Calculated properties

Q: What does ωB97X-D3(BJ) give for gaseous guan (name: the neutral radical of the N,N'-diisopropyl-2-dimethylamidoguanidinato ligand)?
A: The E_ZPE is 7.844 eV.

Q: What does ωB97X-D3(BJ) give for gaseous AlH(OtBu)⁻ (singlet, anion of: (tert-butoxo)hydridoaluminium)?
A: The E_ZPE is 3.557 eV.